Simulation summary

Task: estimate the r2SCAN result for PbBrF [Pnma].
Answer: r2SCAN high-frequency relative permittivity 4.63

Task: estimate the r2SCAN result for rutile zinc(II) fluoride [P4$_{2}$/mnm, no. 136].
Answer: r2SCAN high-frequency relative permittivity 2.42

Q: What does r2SCAN give for MgWO$_{4}$ (magnesium wolframate) [Cmmm, no. 65]?
A: The r2SCAN high-frequency relative permittivity is 4.52.

Task: estimate the r2SCAN result for Li$_{5}$MgZnAs$_{3}$ [P6$_{3}$mc, no. 186].
Answer: r2SCAN high-frequency relative permittivity 7.78